Calculated properties

Pt$_4$Fe in R$\bar{3}$m, gold substituting for iron, site fraction 1/7 | r²SCAN | DOS near E$_F$ (about ±0.4 eV): 0.988 states/eV per atom | spin polarization ratio near the Fermi energy: -12.93 % | total spin moment m$_s$ of the cell: 25.72 μ_B | maximum local spin moment: 3.250 μ_B
Ni$_3$PdTi$_8$ in P4/mmm | GGA-PBEsol | DOS near E$_F$ (about ±0.4 eV): 0.847 states/eV per atom
W2TiMoSe8 in Pmm2, P substituting for Se (next to 1 Ti and 2 W), 1 in 16 | rVV10 (remark: doubtful: the average over energy may be far from the value at the Fermi level itself, and can even change the other way) | DOS near E$_F$ (about ±0.4 eV): 0.381 states/eV per atom
Ga$_2$TaTi$_3$N$_2$ in P3m1, manganese substituting for titanium (site 2 of 3), site fraction 1/12 | r²SCAN+rVV10 | DOS near E$_F$ (about ±0.4 eV): 0.402 states/eV per atom | spin polarization ratio near the Fermi energy: -4.42 % | total spin moment m$_s$ of the cell: 3.105 μ_B | maximum local spin moment: 3.450 μ_B
Y8As4P3S in R-3m, Se substituting for P, 1 in 6 | r²SCAN | DOS near E$_F$ (about ±0.4 eV): 0.190 states/eV per atom
Al$_3$Ni$_2$Ru$_3$Ti$_2$ in P4mm, neutral vacancy on the nickel sublattice (next to 8 Al, 4 Ni and 2 Ru), periodic cell with 40 atoms | HSE | DOS near E$_F$ (about ±0.4 eV): 0.256 states/eV per atom
Mg5Zn in P4/mmm, neutral H interstitial, 54-atom cell | SCAN+rVV10 | DOS near E$_F$ (about ±0.4 eV): 0.380 states/eV per atom
Cu$_3$Sr$_2$Se$_2$O$_2$ in I4/mmm, neutral selenium self-interstitial, periodic cell with 36 atoms | r²SCAN+SOC (remark: doubtful: a missing or small moment may come from starting with too little spin, or none) | DOS near E$_F$ (about ±0.4 eV): 0.313 states/eV per atom
AlZn$_2$PtY$_4$ in R$\bar{3}$m, cadmium substituting for zinc, site fraction 1/8 | GAM | DOS near E$_F$ (about ±0.4 eV): 0.670 states/eV per atom
Y$_6$Ge$_2$SbSe$_3$ in P$\bar{1}$, neutral antimony antisite on the yttrium site (next to 1 Ge, 2 Sb and 3 Se), periodic cell with 36 atoms | HSE | DOS near E$_F$ (about ±0.4 eV): 0.184 states/eV per atom
Ni$_5$V$_4$ in I4/mmm | BEEF-vdW | DOS near E$_F$ (about ±0.4 eV): 1.193 states/eV per atom
Mg3Au12In in P4/mmm, neutral Mg vacancy (site 2 of 2), 32-atom cell | r²SCAN | DOS near E$_F$ (about ±0.4 eV): 0.297 states/eV per atom
Al$_6$Cu$_3$Ni$_2$Co in Cmmm, neutral nickel antisite on the copper site (next to 8 Al, 3 Cu and 3 Ni), periodic cell with 24 atoms | HSE | DOS near E$_F$ (about ±0.4 eV): 0.223 states/eV per atom | spin polarization ratio near the Fermi energy: -12.06 % | total spin moment m$_s$ of the cell: 2.709 μ_B | maximum local spin moment: 1.401 μ_B
In$_5$PdCa in P4/mmm, magnesium substituting for indium (11-fold site), site fraction 1/20 | GGA-PBEsol (remark: doubtful) | DOS near E$_F$ (about ±0.4 eV): 0.333 states/eV per atom
AlFe$_2$Mn in F$\bar{4}$3m, neutral aluminum antisite on the manganese site, periodic cell with 32 atoms | GGA-PBEsol (remark: doubtful) | DOS near E$_F$ (about ±0.4 eV): 0.853 states/eV per atom | spin polarization ratio near the Fermi energy: 12.93 % | total spin moment m$_s$ of the cell: 19.92 μ_B | maximum local spin moment: 2.155 μ_B
IrCr$_3$ in Pm$\bar{3}$n, titanium substituting for iridium, site fraction 1/8 | optB88-vdW | DOS near E$_F$ (about ±0.4 eV): 1.306 states/eV per atom
NiPdCoFe in P4mm, neutral vacancy on the nickel sublattice, periodic cell with 32 atoms | vdW-DF2 | DOS near E$_F$ (about ±0.4 eV): 1.099 states/eV per atom | spin polarization ratio near the Fermi energy: -62.38 % | total spin moment m$_s$ of the cell: 41.91 μ_B | maximum local spin moment: 2.679 μ_B
Sc4SeS3 in Cmmm | HSE | DOS near E$_F$ (about ±0.4 eV): 0.387 states/eV per atom
Ni$_2$PdSi$_2$ in P4/mbm, neutral vacancy on the nickel sublattice, periodic cell with 30 atoms | r²SCAN | DOS near E$_F$ (about ±0.4 eV): 0.181 states/eV per atom
AlSc$_2$Y in P4/mmm, neutral scandium antisite on the aluminum site, periodic cell with 32 atoms | r²SCAN+SOC | DOS near E$_F$ (about ±0.4 eV): 1.208 states/eV per atom
Ga$_4$InAu$_3$Ca$_2$ in P$\bar{4}$m2 | v2-sregTM | DOS near E$_F$ (about ±0.4 eV): 0.381 states/eV per atom
Mn3Rh2Se8 in C2/m, Ru substituting for Rh, 1 in 4 | r²SCAN (remark: not the ground state; doubtful) | DOS near E$_F$ (about ±0.4 eV): 0.300 states/eV per atom | spin polarization ratio near the Fermi energy: 62.51 % | total spin moment m$_s$ of the cell: 21 μ_B | maximum local spin moment: 4.463 μ_B
V$_2$Nb$_3$CN$_4$ in P3m1, neutral vacancy on the nitrogen sublattice (site 2 of 4), periodic cell with 40 atoms | r²SCAN | DOS near E$_F$ (about ±0.4 eV): 0.384 states/eV per atom
AlW$_5$Ta$_6$ in C2/m | HISS | DOS near E$_F$ (about ±0.4 eV): 0.593 states/eV per atom
Mn$_2$CaAs$_2$ in P$\bar{3}$m1, selenium substituting for arsenic, site fraction 1/12 | GGA-PBEsol | DOS near E$_F$ (about ±0.4 eV): 0.531 states/eV per atom | total spin moment m$_s$ of the cell: 0.001 μ_B | maximum local spin moment: 3.422 μ_B
ordered Sc$_2$Te$_{0.5}$Se$_{0.5}$ in Cmcm | GGA-PBEsol | DOS near E$_F$ (about ±0.4 eV): 0.867 states/eV per atom | mixing energy relative to Sc$_2$Te and Sc$_2$Se in the I4/mmm structure: 26.25 meV atom⁻¹
Cu$_3$LaGe$_2$ in P6$_3$/mmc | MS1 | DOS near E$_F$ (about ±0.4 eV): 0.380 states/eV per atom
ordered W$_{0.125}$Mo$_{0.875}$ in R$\bar{3}$m, neutral vacancy on the molybdenum sublattice (site 2 of 3), periodic cell with 32 atoms | r²SCAN (remark: doubtful) | DOS near E$_F$ (about ±0.4 eV): 0.559 states/eV per atom
Au$_4$Sc$_3$ in I4/mmm | GGA-PBEsol (remark: doubtful: the average over energy may be far from the value at the Fermi level itself, and can even change the other way) | DOS near E$_F$ (about ±0.4 eV): 0.711 states/eV per atom
Sc$_3$Te$_2$S$_2$ in P$\bar{1}$ | optB88-vdW | DOS near E$_F$ (about ±0.4 eV): 0.348 states/eV per atom
W$_3$NbSe$_7$Te in P3m1, sulfur substituting for selenium (site 4 of 7), site fraction 1/21 | r²SCAN+SOC | DOS near E$_F$ (about ±0.4 eV): 0.257 states/eV per atom
RuMo$_4$Ti$_3$N$_8$ in Cm, neutral oxygen interstitial, periodic cell with 32 atoms | WC | DOS near E$_F$ (about ±0.4 eV): 0.348 states/eV per atom